First-principles data

monoclinic NaYAs2O7 [C2, monoclinic]
functional: r2SCAN meta-GGA
lattice constant a: 7.123 Å
lattice parameter b: 9.165 Å
lattice constant c: 4.966 Å
ρ: 3.917 g/cm^3
mean nearest-neighbour distance: 1.785 Å
cell angle beta (conventional cell): 102.1 degrees

AlN [Fm-3m], at 10 GPa
functional: r2SCAN meta-GGA
lattice constant a: 3.989 Å
ρ: 4.290 g/cm^3
mean nearest-neighbour distance: 1.994 Å
minimum distance from Al to its nearest neighbors: 1.994 Å
distance from Al to its farthest first-shell neighbor: 1.994 Å
relative volume change: -3.308 %
expt.: AlN (rock-salt (B1), Fm-3m) at ambient pressure: a = 4.045 Å (X-ray powder diffraction); AlN (wurtzite, P63mc) at ambient pressure: density = 3.27 g/cm³ (ceramic)

tetragonal La2FeAlO6 [I4/m, tetragonal], +1.5% biaxial strain in the (001) plane
functional: HSE06 hybrid DFT
remark: not the ground state
lattice constant a: 5.511 Å
lattice constant c: 7.674 Å
ρ: 6.505 g/cm^3
mean nearest-neighbour distance: 2.028 Å
minimum distance from Fe to its nearest neighbors: 1.964 Å
distance from Fe to its farthest first-shell neighbor: 2.034 Å

Sc2S2Te [Immm]
functional: HSE06 hybrid DFT
lattice constant a: 3.907 Å
lattice parameter b: 5.091 Å
lattice constant c: 12.63 Å
ρ: 3.722 g/cm^3
mean nearest-neighbour distance: 2.636 Å

rhombohedral KIrS2 [R3m, rhombohedral]
functional: HSE06 hybrid DFT
lattice constant a: 3.679 Å
lattice constant c: 20.55 Å
ρ: 6.108 g/cm^3
mean nearest-neighbour distance: 2.575 Å
minimum distance from K to its nearest neighbors: 3.096 Å
distance from K to its farthest first-shell neighbor: 3.980 Å

MgCdSi2Sb4 [I-4]
functional: GGA-PBEsol
lattice constant a: 6.331 Å
lattice constant c: 11.89 Å
ρ: 4.737 g/cm^3
mean nearest-neighbour distance: 2.637 Å

rhombohedral CdHg2ZnTe4 [R3m, rhombohedral]
functional: r2SCAN meta-GGA
lattice constant a: 4.563 Å
lattice constant c: 44.81 Å
ρ: 6.716 g/cm^3
mean nearest-neighbour distance: 2.768 Å

Zr2BTe [P63/mmc]
functional: r2SCAN meta-GGA
lattice constant a: 3.661 Å
lattice constant c: 13.38 Å
ρ: 6.861 g/cm^3
mean nearest-neighbour distance: 2.586 Å

rhombohedral BeHgZn2S4 [R3m, rhombohedral]
functional: r2SCAN meta-GGA
lattice constant a: 3.784 Å
lattice constant c: 38.05 Å
ρ: 4.948 g/cm^3
mean nearest-neighbour distance: 2.266 Å
minimum distance from S to its nearest neighbors: 2.078 Å
distance from S to its farthest first-shell neighbor: 2.523 Å

LaAgMo2O8 [I-4]
functional: r2SCAN meta-GGA
lattice constant a: 5.372 Å
lattice constant c: 11.59 Å
ρ: 5.628 g/cm^3
mean nearest-neighbour distance: 1.900 Å
minimum distance from Ag to its nearest neighbors: 2.533 Å
distance from Ag to its farthest first-shell neighbor: 2.604 Å

cubic RhPdCuAl [F-43m, cubic], +1% biaxial strain in the (111) plane
functional: r2SCAN meta-GGA
lattice constant a: 5.982 Å
ρ: 9.304 g/cm^3
mean nearest-neighbour distance: 2.559 Å
minimum distance from Cu to its nearest neighbors: 2.565 Å
distance from Cu to its farthest first-shell neighbor: 2.599 Å
out-of-plane strain ε⊥ for the (111) orientation: -0.683 %

rhombohedral Ag2ZnIn [R3m, rhombohedral]
functional: r2SCAN meta-GGA
lattice constant a: 4.467 Å
lattice constant c: 13.46 Å
ρ: 8.485 g/cm^3
mean nearest-neighbour distance: 2.698 Å

AgAuSn8 [C222]
functional: GGA-PBEsol
lattice constant a: 6.508 Å
lattice parameter b: 11.68 Å
lattice constant c: 6.561 Å
ρ: 8.354 g/cm^3
mean nearest-neighbour distance: 2.861 Å

Hf2ZrSe2Te4 [P3m1]
functional: r2SCAN+D3(BJ)
lattice constant a: 3.907 Å
lattice constant c: 19.77 Å
ρ: 7.095 g/cm^3
mean nearest-neighbour distance: 2.794 Å
minimum distance from Te to its nearest neighbors: 2.868 Å
distance from Te to its farthest first-shell neighbor: 2.912 Å

orthorhombic Si2CGe [Pmn21, orthorhombic], +1.2% uniaxial strain along [010]
functional: r2SCAN meta-GGA
lattice constant a: 3.342 Å
lattice parameter b: 6.360 Å
lattice constant c: 5.607 Å
ρ: 3.924 g/cm^3
mean nearest-neighbour distance: 2.032 Å
minimum distance from Si to its nearest neighbors: 1.923 Å

trigonal HfZrSe3Te [P3m1, trigonal]
functional: r2SCAN+D3(BJ)
lattice constant a: 3.811 Å
lattice constant c: 12.73 Å
ρ: 6.573 g/cm^3
mean nearest-neighbour distance: 2.712 Å
minimum distance from Se to its nearest neighbors: 2.666 Å
distance from Se to its farthest first-shell neighbor: 2.682 Å